Simulation summary

Mg30NiNbO32 (P4/mmm, no. 123) by HSE06 → calculated band gap 1.92 eV
V2W (Fd-3m, no. 227) by r2SCAN → unscreened free-carrier plasma energy ħω_p 4.46 eV, energy of the lowest-lying plasmon 13.23 eV, solar absorptance α_s (opaque) 40 %, visible light transmittance of a 10 nm film 10 %, interband ε_2 averaged over 800–2500 nm 35